r2SCAN run on Co₃Si (cobalt silicide) [P6₃/mmc], (0001) face, Co₃Si-terminated, with Co₃Si beneath finished: tensile surface stress averaged over directions = 2.5 N/m
r2SCAN+rVV10 run on Ca₄BiNTe [Cmcm], (101) face, Ca₄BiNTe-terminated, with Ca₄BiNTe beneath, from the bulk band edges finished: electron affinity = 2.67 eV
r2SCAN with HSE06 band edges run on La₂Ag₂O₂TeSe [P4mm], point defect V_Te finished: zero phonon line (electron capture at charge +1) = 1.46 eV, relaxation energy (electron capture at charge +1) = 0.44 eV, mean phonon energy (electron capture at charge +1) = 14 meV, lower bound on the Huang Rhys factor (electron capture at charge +1) = 30.8, classical barrier to nonradiative capture (electron capture at charge +1) = 0.58 eV, emission peak if radiative (electron capture at charge +1) = 1.01 eV
r2SCAN run on Ba3Te2O9 [P63/mmc] finished: calculated least direct gap = 3.40 eV, calculated band gap with spin-orbit coupling = 3.41 eV
HSE06 run on MgAl2Se4 [R-3m], Mg vacancy finished: transition level above valence band (-1/-2) = 0.98 eV, transition level below conduction band (-1/-2) = 1.10 eV
r2SCAN run on LiNbF₆ (lithium hexafluoroniobate) [R3̄], (101̄4) face, terminated by a half layer of F, with a half layer of F and LiNbF₂ beneath finished: surface energy = 0.24 J/m²
r2SCAN+U run on Y3VO5(OH)3 [P21/m], (10-1) surface, ending in Y over O3H2, from the bulk band edges finished: electron affinity = 1.74 eV
r2SCAN run on ScNi₂Al intermetallic [Fm3̄m], (100) face, terminated by 2 Ni, with ScAl beneath finished: work function = 4.54 eV
r2SCAN run on V2PdPt3 [Pmm2], (001) surface, ending in Pt over V and, on the other side, ending in Pt over V, Pt and Pd finished: mean surface energy = 2.10 J/m², mean tensile surface stress averaged over directions = 3.1 N/m
HSE06 run on Sr₂InTaO₆ (strontium indium tantalum oxide) [C2/m], point defect Hᵢ (remark: further charges may be stable) finished: transition level above valence band (+1/-1) = 4.22 eV, transition level below conduction band (+1/-1) = 1.50 eV
r2SCAN run on Ba₂TaO₄ (barium tantalum oxide) [I4/mmm], (103) face, terminated by a half layer of O, with O and Ba beneath finished: outer atoms move out from slab middle (O) = -0.30 Å
r2SCAN with HSE06 band edges run on CeHf₃O₈ (cerium hafnium oxide) [P1], point defect V_Hf, site 1a at 0.48 0.51 0.95, in the growth that favours it most finished: formation energy with Fermi level in mid gap = 5.18 eV